{"formula": "amorphous InGaZnO4 quenched at 3 K/ps", "case": "In atom (bonded to 5 O at 2.03 to 2.30 Å), defect-free, quenched sample 8", "xc": "HSE06 on r²SCAN geometries", "remark": "such values missed their lab check, which had only other elements; a learned potential made the glass", "indium-115 quadrupolar coupling C_Q [MHz]": -284}